DFT results

Task: estimate the r²SCAN+SOC result for the (100) surface of IrCu (space group P4/nmm, tetragonal) (10.8-Å-thick slab).
Answer: density of states within about 0.2 eV of the Fermi energy 0.805 states/eV per atom